Relaxed structures from a DFT study of O on Si's site at the quadruple Shockley stacking fault (4,4) on (0001) in SiC (P63mc); 4H polytype

They can include metastable forms, forms that only their symmetry keeps from distorting, and reference structures, such as a clean host or a free molecule. Many lattices were held, and may come from another functional. Learned potentials proposed many of the starting structures, and made any amorphous part.

A periodic cell with the fault and a point defect at one site (144 C, 1 O and 143 Si atoms), relaxed in r2SCAN:
288
Lattice="9.2277 -5.3276 0 0 10.6552 0 0 0 30.1986" pbc="T T T"
Si 4.613 -2.664 0.005
Si 7.689 -2.664 0.005
Si 0 -0.001 0.005
Si 3.076 0 0.005
Si 6.151 0 0.005
Si 1.538 2.663 0.005
Si 4.614 2.663 0.006
Si 7.69 2.663 0.005
Si 0 5.327 0.005
Si 3.076 5.327 0.005
Si 6.151 5.327 0.005
Si 1.538 7.991 0.005
C 4.613 -2.664 1.898
C 7.689 -2.664 1.897
C -0.001 0 1.898
C 3.075 0 1.898
C 6.151 0 1.897
C 1.538 2.664 1.897
C 4.614 2.664 1.898
C 7.689 2.663 1.898
C 0 5.328 1.898
C 3.076 5.328 1.898
C 6.151 5.327 1.897
C 1.537 7.991 1.898
Si 6.151 -3.552 2.52
Si 1.538 -0.888 2.521
Si 4.613 -0.888 2.522
Si 7.689 -0.887 2.52
Si -0.001 1.776 2.52
Si 3.076 1.776 2.521
Si 6.151 1.776 2.522
Si 1.538 4.44 2.521
Si 4.614 4.44 2.522
Si 7.689 4.439 2.521
Si 0 7.103 2.522
Si 3.075 7.103 2.522
C 9.226 -3.551 4.406
C 1.538 -0.888 4.408
C 4.613 -0.888 4.409
C 7.688 -0.886 4.406
C 3.076 1.776 4.408
C 6.151 1.777 4.409
C 1.538 4.441 4.407
C 4.613 4.44 4.409
C 7.689 4.439 4.407
C -0.001 7.104 4.409
C 3.075 7.103 4.409
C 6.15 7.103 4.406
Si 3.076 -1.776 5.04
Si 6.152 -1.776 5.037
Si 9.227 -1.773 5.034
Si 1.538 0.888 5.036
Si 4.614 0.889 5.04
Si 7.689 0.889 5.04
Si 3.075 3.552 5.039
Si 6.151 3.552 5.04
Si 1.537 6.216 5.04
Si 4.612 6.216 5.04
Si 7.687 6.215 5.034
Si -0.001 8.88 5.039
C 3.076 -1.777 6.933
C 6.154 -1.777 6.928
C 9.226 -1.771 6.924
C 1.536 0.889 6.927
C 4.615 0.888 6.933
C 7.689 0.89 6.934
C 3.075 3.552 6.932
C 6.151 3.553 6.934
C 1.537 6.216 6.934
C 4.611 6.215 6.934
C 7.685 6.215 6.924
C 0 8.88 6.932
Si 9.221 -3.548 7.535
Si 1.538 -0.887 7.553
Si 4.617 -0.89 7.553
Si 7.689 -0.886 7.555
Si 3.075 1.775 7.553
Si 6.152 1.778 7.562
Si 1.536 4.439 7.554
Si 4.612 4.44 7.56
Si 7.69 4.442 7.554
Si -0.001 7.105 7.56
Si 3.074 7.103 7.561
Si 6.149 7.104 7.555
C 9.212 -3.542 9.411
C 1.537 -0.883 9.441
C 4.622 -0.892 9.435
C 7.688 -0.883 9.442
C 3.072 1.774 9.441
C 1.533 4.434 9.445
C 4.612 4.439 9.448
C 7.692 4.447 9.445
C 0.001 7.106 9.448
C 6.147 7.103 9.442
C 6.153 1.782 9.451
C 3.072 7.1 9.451
Si 0.005 0.025 10.037
Si 1.519 2.647 10.037
Si 7.679 -2.657 10.065
Si 3.076 0 10.064
Si 6.151 0.005 10.076
Si 9.226 0 10.073
Si 4.609 2.662 10.076
Si 7.696 2.675 10.076
Si 3.07 5.318 10.076
Si 6.151 5.33 10.072
Si 1.538 7.997 10.076
Si 4.61 7.99 10.076
C 3.244 -0.097 11.896
C 0.021 0.132 11.922
C 1.435 2.581 11.922
C 7.66 -2.646 11.956
C 6.169 0.015 11.964
C 4.611 2.658 11.965
C 7.718 2.711 11.964
C 0.004 5.325 11.96
C 3.049 5.28 11.964
C 6.156 5.326 11.96
C 1.542 7.998 11.964
C 4.61 7.97 11.964
O 1.273 1.041 12.353
Si 7.672 -4.401 12.596
Si 6.134 -1.766 12.591
Si 9.186 -1.779 12.596
Si 4.619 0.894 12.605
Si 7.707 0.911 12.593
Si 3.043 3.473 12.6
Si 6.154 3.558 12.593
Si 1.534 6.211 12.593
Si 4.603 6.19 12.593
Si 0.052 8.948 12.6
Si 3.073 8.873 12.605
C 7.686 -4.432 14.475
C 6.147 -1.773 14.477
C 9.22 -1.777 14.475
C 4.622 0.89 14.485
C 7.695 0.895 14.476
C 3.068 3.538 14.478
C 6.154 3.553 14.477
C 1.538 6.213 14.477
C 4.61 6.208 14.476
C 0.008 8.893 14.478
C 3.078 8.872 14.485
C 1.542 0.886 14.694
Si 9.224 -3.549 15.115
Si 1.547 -0.892 15.118
Si 4.612 -0.887 15.114
Si 7.686 -0.884 15.109
Si 3.084 1.77 15.118
Si 6.156 1.778 15.113
Si 1.533 4.435 15.108
Si 4.61 4.434 15.106
Si 7.692 4.447 15.108
Si 0.004 7.11 15.106
Si 3.076 7.099 15.113
Si 6.147 7.105 15.109
C 9.216 -3.545 17.017
C 4.613 -0.888 17.006
C 7.688 -0.885 17.001
C 3.089 1.78 17.021
C 6.156 1.777 17.003
C 1.537 4.437 17.001
C 4.614 4.438 16.999
C 7.691 4.442 17.001
C 0.001 7.104 16.999
C 3.077 7.099 17.003
C 6.149 7.103 17.001
C 1.541 9.754 17.021
Si 7.687 -4.438 17.632
Si 6.151 -1.776 17.627
Si 9.224 -1.774 17.631
Si 1.538 0.887 17.619
Si 4.619 0.889 17.634
Si 7.691 0.889 17.627
Si 3.078 3.552 17.631
Si 6.153 3.552 17.626
Si 1.538 6.214 17.626
Si 4.613 6.213 17.627
Si 0.001 8.877 17.631
Si 3.078 8.874 17.634
C 3.079 -1.778 19.519
C 6.153 -1.777 19.514
C 1.538 0.887 19.513
C 4.617 0.886 19.519
C 7.691 0.887 19.514
C 0 3.553 19.518
C 3.076 3.553 19.517
C 6.151 3.551 19.514
C 9.226 3.55 19.517
C 1.538 6.215 19.514
C 4.614 6.214 19.514
C 7.688 6.214 19.518
Si 4.616 -2.666 20.142
Si 7.691 -2.665 20.142
Si 0.001 0 20.14
Si 3.076 -0.001 20.141
Si 6.154 -0.002 20.142
Si 1.538 2.662 20.14
Si 4.614 2.663 20.141
Si 7.689 2.663 20.142
Si 0.001 5.328 20.142
Si 3.076 5.328 20.142
Si 6.151 5.326 20.142
Si 1.538 7.991 20.141
C 7.69 -2.665 22.029
C 3.076 -0.001 22.029
C 6.153 -0.002 22.029
C 1.538 2.663 22.029
C 4.614 2.663 22.029
C 7.689 2.662 22.029
C 0 5.327 22.029
C 3.076 5.327 22.029
C 6.152 5.326 22.029
C 1.538 7.99 22.029
C 4.615 7.99 22.029
C 0 10.654 22.028
Si 1.538 -0.889 22.654
Si 4.614 -0.889 22.654
Si 7.691 -0.889 22.655
Si 0.001 1.774 22.654
Si 3.076 1.775 22.654
Si 6.152 1.774 22.654
Si 1.538 4.438 22.654
Si 4.614 4.438 22.654
Si 7.69 4.438 22.654
Si 0 7.103 22.654
Si 3.076 7.103 22.654
Si 6.153 7.102 22.655
C 4.614 -0.889 24.541
C 7.69 -0.889 24.541
C 0 1.775 24.541
C 3.076 1.775 24.541
C 6.152 1.774 24.541
C 1.538 4.438 24.541
C 4.614 4.439 24.541
C 7.69 4.438 24.541
C 0 7.103 24.541
C 3.076 7.102 24.541
C 6.152 7.102 24.541
C 1.538 9.766 24.541
Si 3.076 -1.777 25.171
Si 6.152 -1.777 25.171
Si 1.538 0.887 25.171
Si 4.614 0.887 25.171
Si 7.69 0.887 25.171
Si 0 3.55 25.171
Si 3.076 3.55 25.171
Si 6.152 3.55 25.171
Si 1.538 6.214 25.171
Si 4.614 6.214 25.171
Si 7.69 6.214 25.171
Si 0 8.878 25.171
C 7.69 -4.441 27.064
C 3.076 -1.777 27.064
C 6.152 -1.777 27.064
C 1.538 0.887 27.064
C 4.614 0.887 27.064
C 7.69 0.887 27.064
C 0 3.551 27.064
C 3.076 3.551 27.064
C 6.152 3.551 27.064
C 1.538 6.215 27.063
C 4.614 6.215 27.064
C 0 8.878 27.064
Si 6.152 -3.553 27.687
Si 1.538 -0.889 27.687
Si 4.614 -0.889 27.687
Si 7.69 -0.889 27.687
Si 0 1.775 27.687
Si 3.076 1.775 27.687
Si 6.152 1.775 27.687
Si 1.538 4.439 27.687
Si 4.614 4.439 27.687
Si 7.69 4.439 27.687
Si 0 7.103 27.687
Si 3.076 7.103 27.687
C 6.151 -3.552 29.573
C 1.538 -0.889 29.573
C 4.614 -0.888 29.573
C 7.689 -0.888 29.573
C 0 1.775 29.573
C 3.076 1.775 29.573
C 6.152 1.775 29.573
C 1.538 4.439 29.573
C 4.614 4.439 29.573
C 7.689 4.439 29.573
C 0 7.103 29.573
C 3.075 7.103 29.573

A periodic cell with the fault and a point defect at one site (144 C, 1 O and 143 Si atoms), relaxed in r2SCAN:
288
Lattice="9.2277 -5.3276 0 0 10.6552 0 0 0 30.1986" pbc="T T T"
Si 4.616 -2.664 0.012
Si 7.691 -2.664 0.012
Si 0.002 0 0.012
Si 3.078 0 0.012
Si 6.154 0 0.013
Si 1.54 2.664 0.012
Si 4.616 2.664 0.012
Si 7.692 2.664 0.012
Si 0.002 5.328 0.012
Si 3.078 5.328 0.013
Si 6.154 5.328 0.012
Si 1.54 7.991 0.012
C 4.616 -2.664 1.904
C 7.691 -2.664 1.904
C 0.002 0 1.904
C 3.078 0 1.904
C 6.153 0 1.905
C 1.54 2.664 1.904
C 4.616 2.664 1.904
C 7.691 2.664 1.904
C 0.002 5.328 1.904
C 3.078 5.327 1.905
C 6.153 5.328 1.904
C 1.54 7.991 1.904
Si 6.153 -3.552 2.528
Si 1.54 -0.888 2.528
Si 4.615 -0.888 2.528
Si 7.691 -0.888 2.528
Si 0.002 1.776 2.528
Si 3.078 1.776 2.528
Si 6.153 1.776 2.528
Si 1.539 4.44 2.528
Si 4.616 4.44 2.528
Si 7.691 4.44 2.528
Si 0.002 7.103 2.528
Si 3.078 7.103 2.528
C 6.153 -3.552 4.414
C 1.539 -0.888 4.414
C 4.615 -0.888 4.414
C 7.691 -0.888 4.414
C 0.001 1.776 4.414
C 3.077 1.776 4.414
C 6.153 1.776 4.414
C 1.539 4.44 4.414
C 4.615 4.44 4.414
C 7.691 4.44 4.414
C 0.001 7.104 4.414
C 3.077 7.103 4.414
Si 7.691 -4.44 5.045
Si 3.077 -1.776 5.045
Si 6.153 -1.776 5.045
Si 1.539 0.888 5.045
Si 4.615 0.888 5.045
Si 7.691 0.888 5.045
Si 0.001 3.552 5.045
Si 3.077 3.552 5.045
Si 6.153 3.552 5.045
Si 1.539 6.216 5.045
Si 4.615 6.216 5.045
Si 0.001 8.879 5.045
C 7.691 -4.44 6.937
C 3.077 -1.776 6.937
C 6.153 -1.776 6.937
C 1.539 0.888 6.937
C 4.615 0.888 6.937
C 7.691 0.888 6.937
C 0.001 3.552 6.937
C 3.077 3.552 6.937
C 6.153 3.552 6.937
C 1.539 6.216 6.937
C 4.615 6.216 6.937
C 0.001 8.879 6.937
Si 6.153 -3.552 7.561
Si 1.539 -0.888 7.561
Si 4.615 -0.888 7.562
Si 7.691 -0.888 7.562
Si 0.001 1.776 7.561
Si 3.077 1.776 7.561
Si 6.153 1.776 7.561
Si 1.539 4.44 7.562
Si 4.615 4.44 7.561
Si 7.691 4.44 7.561
Si 0.001 7.103 7.561
Si 3.077 7.104 7.561
C 6.153 -3.552 9.448
C 1.539 -0.888 9.448
C 4.615 -0.888 9.448
C 7.691 -0.888 9.448
C 0.001 1.776 9.448
C 3.076 1.775 9.448
C 6.152 1.775 9.448
C 1.539 4.44 9.448
C 4.614 4.44 9.448
C 7.69 4.439 9.448
C 0.001 7.103 9.448
C 3.077 7.103 9.448
Si 4.615 -2.664 10.075
Si 7.691 -2.663 10.074
Si 0.001 0 10.073
Si 3.077 0 10.074
Si 6.153 0 10.075
Si 1.539 2.664 10.074
Si 4.614 2.663 10.074
Si 7.69 2.663 10.074
Si 0.001 5.328 10.075
Si 3.077 5.328 10.075
Si 6.152 5.328 10.074
Si 1.54 7.991 10.074
C 4.615 -2.664 11.963
C 7.691 -2.663 11.961
C 0.001 0 11.96
C 3.077 -0.001 11.961
C 6.153 -0.001 11.962
C 1.538 2.664 11.961
C 4.612 2.662 11.96
C 7.69 2.663 11.961
C 0.001 5.328 11.963
C 3.077 5.328 11.962
C 6.152 5.327 11.961
C 1.54 7.991 11.961
Si 7.691 -4.439 12.584
Si 3.077 -1.776 12.589
Si 6.153 -1.776 12.589
Si 1.539 0.888 12.586
Si 4.615 0.886 12.587
Si 7.691 0.888 12.588
Si 6.15 3.55 12.583
Si 0.001 3.552 12.589
Si 3.075 3.552 12.587
Si 1.539 6.216 12.589
Si 4.615 6.216 12.588
Si 0.002 8.879 12.584
C 7.691 -4.44 14.469
C 3.077 -1.776 14.476
C 6.154 -1.777 14.477
C 1.541 0.889 14.472
C 4.616 0.885 14.473
C 7.691 0.887 14.476
C 6.147 3.548 14.467
C 0.001 3.552 14.476
C 3.075 3.554 14.473
C 1.539 6.217 14.477
C 4.614 6.216 14.476
C 0.001 8.879 14.469
Si 6.154 -3.553 15.104
Si 1.539 -0.886 15.102
Si 4.616 -0.89 15.11
Si 7.691 -0.889 15.109
Si 0.003 1.775 15.102
Si 3.081 1.778 15.102
Si 6.152 1.774 15.105
Si 1.538 4.441 15.11
Si 4.612 4.44 15.105
Si 7.685 4.436 15.085
Si 0 7.105 15.104
Si 3.077 7.104 15.109
C 1.536 -0.886 16.995
C 4.618 -0.893 17.005
C 7.692 -0.89 17.003
C 0.002 1.772 16.995
C 3.086 1.781 16.989
C 6.152 1.772 16.998
C 9.225 1.782 17.001
C 1.536 4.444 17.005
C 4.611 4.441 16.998
C 7.676 4.431 16.966
C 3.077 7.105 17.003
C 6.157 7.097 17.001
Si 3.074 -1.773 17.628
Si 6.16 -1.786 17.629
Si 1.541 0.889 17.62
Si 4.615 0.884 17.628
Si 7.69 0.888 17.625
Si 0.002 3.547 17.628
Si 6.143 3.546 17.618
Si 3.074 3.553 17.628
Si 9.211 3.57 17.59
Si 1.534 6.226 17.629
Si 4.615 6.214 17.625
Si 7.698 6.191 17.59
C 1.708 0.985 19.45
C 3.074 -1.769 19.516
C 6.182 -1.823 19.516
C 4.633 0.873 19.517
C 7.695 0.89 19.512
C 0.006 3.546 19.516
C 6.123 3.534 19.508
C 3.073 3.575 19.516
C 9.125 3.633 19.476
C 7.71 6.084 19.476
C 4.619 6.218 19.513
C 1.513 6.264 19.516
O 8.958 5.172 19.919
Si 6.171 -0.023 20.145
Si 9.226 0.004 20.145
Si 4.598 2.654 20.143
Si 7.649 2.667 20.147
Si 6.135 5.29 20.147
Si 3.066 5.354 20.145
Si 4.617 7.987 20.145
Si 7.743 -2.732 20.152
Si 3.082 -0.004 20.156
Si 1.538 2.67 20.156
Si 1.507 8.07 20.152
C 4.618 -2.665 22.03
C 7.699 -2.677 22.03
C 3.087 -0.002 22.038
C 6.159 -0.007 22.03
C 1.543 2.672 22.038
C 4.61 2.661 22.029
C 7.683 2.664 22.028
C 0.002 5.33 22.03
C 3.074 5.336 22.03
C 6.15 5.32 22.028
C 1.532 8.005 22.03
C 0.005 0.002 22.242
Si 1.549 -0.883 22.664
Si 4.62 -0.891 22.661
Si 7.696 -0.894 22.654
Si 0.011 1.781 22.664
Si 3.076 1.775 22.662
Si 6.149 1.772 22.657
Si 9.225 1.781 22.655
Si 1.54 4.444 22.661
Si 4.61 4.438 22.656
Si 7.686 4.436 22.661
Si 3.075 7.11 22.654
Si 6.156 7.096 22.655
C 6.155 -3.554 24.542
C 4.62 -0.89 24.547
C 7.694 -0.89 24.542
C 3.077 1.775 24.548
C 6.151 1.773 24.543
C 1.54 4.444 24.547
C 4.613 4.438 24.543
C 0.001 7.106 24.542
C 3.077 7.106 24.542
C 1.55 -0.89 24.562
C 0.005 1.785 24.562
C 7.682 4.434 24.558
Si 7.694 -4.441 25.177
Si 3.084 -1.778 25.183
Si 6.157 -1.778 25.175
Si 1.54 0.888 25.182
Si 4.615 0.886 25.177
Si 7.691 0.888 25.173
Si 6.148 3.548 25.181
Si 0.003 3.557 25.183
Si 3.076 3.552 25.177
Si 1.54 6.219 25.175
Si 4.615 6.215 25.173
Si 0.002 8.882 25.177
C 7.692 -4.44 27.07
C 3.081 -1.777 27.074
C 6.156 -1.777 27.068
C 1.541 0.888 27.073
C 4.616 0.887 27.069
C 7.691 0.888 27.067
C 6.15 3.55 27.072
C 0.002 3.555 27.074
C 3.077 3.552 27.069
C 1.54 6.217 27.068
C 4.616 6.215 27.067
C 0.002 8.879 27.07
Si 6.154 -3.552 27.693
Si 1.541 -0.888 27.694
Si 4.618 -0.889 27.695
Si 7.692 -0.887 27.694
Si 0.002 1.777 27.694
Si 3.078 1.776 27.694
Si 6.153 1.775 27.694
Si 1.54 4.442 27.694
Si 4.614 4.439 27.694
Si 7.691 4.439 27.693
Si 0.002 7.104 27.693
Si 3.079 7.103 27.694
C 6.153 -3.552 29.579
C 1.54 -0.888 29.58
C 4.617 -0.888 29.58
C 7.691 -0.888 29.58
C 0.002 1.776 29.58
C 3.078 1.776 29.58
C 6.154 1.775 29.58
C 1.54 4.44 29.58
C 4.615 4.44 29.58
C 7.691 4.439 29.579
C 0.002 7.103 29.579
C 3.078 7.103 29.58

A periodic cell with the fault and a point defect at one site (144 C, 1 O and 143 Si atoms), relaxed in r2SCAN:
288
Lattice="9.2277 -5.3276 0 0 10.6552 0 0 0 30.1986" pbc="T T T"
Si 4.615 -2.664 0.008
Si 7.691 -2.664 0.008
Si 0.001 0 0.007
Si 3.077 0 0.007
Si 6.153 0 0.008
Si 1.539 2.664 0.007
Si 4.615 2.663 0.008
Si 7.691 2.664 0.008
Si 0.001 5.328 0.007
Si 3.077 5.327 0.008
Si 6.153 5.327 0.008
Si 1.539 7.991 0.007
C 4.615 -2.663 1.9
C 7.691 -2.663 1.9
C 0.001 0 1.9
C 3.077 0 1.9
C 6.153 0 1.9
C 1.539 2.664 1.9
C 4.615 2.664 1.9
C 7.691 2.664 1.9
C 0.001 5.328 1.9
C 3.077 5.328 1.9
C 6.153 5.328 1.9
C 1.539 7.992 1.9
Si 6.153 -3.551 2.525
Si 1.539 -0.887 2.525
Si 4.615 -0.887 2.525
Si 7.691 -0.887 2.525
Si 0.001 1.776 2.524
Si 3.077 1.776 2.524
Si 6.153 1.776 2.525
Si 1.539 4.44 2.525
Si 4.615 4.44 2.525
Si 7.691 4.44 2.525
Si 0.001 7.104 2.524
Si 3.077 7.104 2.524
C 6.154 -3.551 4.411
C 1.54 -0.887 4.411
C 4.616 -0.887 4.411
C 7.691 -0.887 4.411
C 0.002 1.777 4.411
C 3.078 1.777 4.411
C 6.154 1.777 4.411
C 1.54 4.441 4.411
C 4.616 4.441 4.411
C 7.691 4.441 4.411
C 0.002 7.105 4.411
C 3.078 7.105 4.411
Si 7.692 -4.438 5.042
Si 3.078 -1.775 5.042
Si 6.154 -1.775 5.042
Si 1.54 0.889 5.042
Si 4.616 0.889 5.042
Si 7.692 0.889 5.042
Si 0.002 3.553 5.042
Si 3.078 3.553 5.042
Si 6.154 3.553 5.042
Si 1.54 6.217 5.042
Si 4.616 6.217 5.042
Si 0.002 8.881 5.042
C 7.692 -4.438 6.935
C 3.078 -1.774 6.935
C 6.154 -1.774 6.935
C 1.54 0.89 6.935
C 4.616 0.89 6.935
C 7.692 0.89 6.935
C 0.002 3.554 6.934
C 3.078 3.554 6.935
C 6.154 3.554 6.935
C 1.54 6.217 6.935
C 4.616 6.217 6.934
C 0.002 8.881 6.935
Si 6.154 -3.55 7.559
Si 1.54 -0.886 7.559
Si 4.616 -0.886 7.559
Si 7.692 -0.886 7.559
Si 0.002 1.778 7.559
Si 3.078 1.778 7.559
Si 6.154 1.778 7.559
Si 1.54 4.442 7.559
Si 4.616 4.442 7.559
Si 7.692 4.442 7.559
Si 0.002 7.105 7.559
Si 3.079 7.106 7.559
C 6.155 -3.549 9.446
C 1.541 -0.885 9.446
C 4.617 -0.885 9.446
C 7.693 -0.885 9.446
C 0.003 1.779 9.446
C 3.078 1.779 9.446
C 6.154 1.779 9.446
C 1.541 4.443 9.446
C 4.616 4.443 9.446
C 7.692 4.442 9.446
C 0.003 7.107 9.446
C 3.079 7.106 9.446
Si 4.617 -2.661 10.073
Si 7.693 -2.661 10.072
Si 0.003 0.003 10.072
Si 3.079 0.003 10.072
Si 6.155 0.003 10.073
Si 1.541 2.667 10.072
Si 4.616 2.667 10.073
Si 7.692 2.666 10.072
Si 0.003 5.331 10.073
Si 3.078 5.331 10.073
Si 6.154 5.331 10.072
Si 1.541 7.994 10.072
C 4.617 -2.66 11.96
C 7.693 -2.66 11.96
C 0.003 0.004 11.959
C 3.079 0.003 11.96
C 6.156 0.004 11.96
C 1.541 2.667 11.96
C 4.616 2.667 11.96
C 7.692 2.667 11.96
C 0.003 5.332 11.961
C 3.078 5.331 11.96
C 6.154 5.331 11.96
C 1.541 7.995 11.96
Si 7.692 -4.436 12.585
Si 3.08 -1.773 12.586
Si 6.155 -1.771 12.585
Si 1.541 0.891 12.585
Si 4.617 0.891 12.586
Si 7.693 0.892 12.588
Si 0.003 3.556 12.586
Si 3.078 3.556 12.586
Si 6.154 3.555 12.586
Si 1.54 6.219 12.587
Si 4.616 6.219 12.585
Si 0.003 8.883 12.584
C 7.692 -4.436 14.471
C 3.08 -1.773 14.473
C 6.156 -1.77 14.472
C 1.542 0.892 14.471
C 4.618 0.891 14.472
C 7.694 0.892 14.476
C 0.003 3.556 14.472
C 3.078 3.557 14.472
C 6.154 3.555 14.473
C 1.54 6.22 14.476
C 4.616 6.218 14.472
C 0.003 8.883 14.47
Si 6.153 -3.546 15.1
Si 1.542 -0.885 15.099
Si 4.618 -0.884 15.105
Si 7.693 -0.884 15.106
Si 0.003 1.78 15.1
Si 3.081 1.781 15.101
Si 6.154 1.779 15.106
Si 1.54 4.444 15.106
Si 4.616 4.443 15.105
Si 7.692 4.443 15.099
Si 0.003 7.11 15.107
Si 3.079 7.107 15.106
C 6.15 -3.546 16.989
C 1.544 -0.886 16.99
C 4.618 -0.885 16.999
C 7.694 -0.883 17
C 0.003 1.779 16.99
C 3.082 1.781 16.99
C 6.155 1.779 16.999
C 1.539 4.445 17
C 4.616 4.442 16.999
C 7.69 4.442 16.991
C 0.003 7.115 17.006
C 3.079 7.106 16.998
Si 7.698 -4.441 17.606
Si 3.081 -1.774 17.623
Si 6.157 -1.774 17.624
Si 1.535 0.886 17.606
Si 4.616 0.89 17.625
Si 7.694 0.895 17.625
Si 0.003 3.553 17.624
Si 3.076 3.553 17.624
Si 6.153 3.554 17.623
Si 1.54 6.222 17.625
Si 4.618 6.218 17.625
Si 0.003 8.9 17.61
C 3.085 -1.778 19.511
C 6.162 -1.776 19.512
C 1.654 0.929 19.454
C 4.624 0.887 19.512
C 7.702 0.905 19.511
C 3.07 3.55 19.511
C 0.002 3.556 19.512
C 6.148 3.551 19.512
C 1.532 6.231 19.512
C 4.609 6.214 19.512
C 7.575 6.262 19.452
C 0.006 8.931 19.517
O 0.01 10.365 20.014
Si 4.624 -2.667 20.14
Si 7.712 -2.674 20.147
Si 3.086 -0.014 20.148
Si 6.163 0.004 20.141
Si 1.519 2.652 20.147
Si 4.609 2.661 20.14
Si 7.683 2.682 20.149
Si 0.003 5.333 20.14
Si 3.07 5.331 20.141
Si 6.148 5.315 20.147
Si 1.552 8.007 20.15
C 4.62 -2.667 22.026
C 7.693 -2.665 22.027
C 3.085 -0.005 22.029
C 6.158 -0.002 22.027
C 1.539 2.662 22.027
C 4.613 2.661 22.026
C 7.689 2.662 22.028
C 0.003 5.328 22.026
C 3.076 5.325 22.027
C 6.149 5.322 22.029
C 1.544 7.989 22.028
C 0.003 10.637 22.18
Si 0.002 1.774 22.636
Si 1.553 -0.896 22.654
Si 4.621 -0.891 22.655
Si 7.694 -0.89 22.653
Si 3.076 1.772 22.653
Si 6.151 1.773 22.654
Si 1.539 4.438 22.653
Si 4.613 4.436 22.654
Si 7.681 4.433 22.653
Si 0.003 7.104 22.653
Si 3.082 7.1 22.654
Si 6.156 7.099 22.653
C 6.155 -3.554 24.539
C 1.547 -0.893 24.549
C 4.619 -0.891 24.541
C 7.693 -0.889 24.539
C 0.002 1.775 24.54
C 3.077 1.773 24.539
C 6.153 1.774 24.54
C 1.539 4.438 24.539
C 4.614 4.437 24.541
C 7.685 4.434 24.548
C 0.002 7.103 24.539
C 3.08 7.101 24.54
Si 3.083 -1.78 25.176
Si 6.156 -1.778 25.171
Si 1.539 0.885 25.17
Si 4.615 0.885 25.171
Si 7.692 0.887 25.171
Si 3.077 3.55 25.171
Si 6.15 3.548 25.176
Si 0.002 3.551 25.171
Si 1.54 6.214 25.171
Si 4.617 6.213 25.171
Si 7.693 6.212 25.17
Si 0.002 8.879 25.171
C 7.691 -4.441 27.064
C 3.08 -1.778 27.067
C 6.154 -1.777 27.064
C 1.539 0.887 27.064
C 4.615 0.886 27.064
C 7.691 0.887 27.063
C 6.151 3.549 27.067
C 0.002 3.551 27.064
C 3.077 3.551 27.064
C 1.54 6.215 27.063
C 4.616 6.214 27.064
C 0.002 8.878 27.064
Si 6.154 -3.553 27.688
Si 1.54 -0.889 27.688
Si 4.617 -0.889 27.689
Si 7.692 -0.889 27.688
Si 0.001 1.775 27.688
Si 3.077 1.775 27.688
Si 6.153 1.774 27.689
Si 1.539 4.439 27.688
Si 4.615 4.438 27.689
Si 7.691 4.439 27.688
Si 0.002 7.103 27.688
Si 3.078 7.102 27.69
C 6.153 -3.552 29.575
C 1.539 -0.888 29.574
C 4.616 -0.888 29.576
C 7.691 -0.888 29.575
C 0.001 1.776 29.575
C 3.077 1.776 29.575
C 6.153 1.775 29.575
C 1.539 4.439 29.574
C 4.614 4.44 29.575
C 7.691 4.439 29.575
C 0.001 7.103 29.574
C 3.077 7.103 29.576
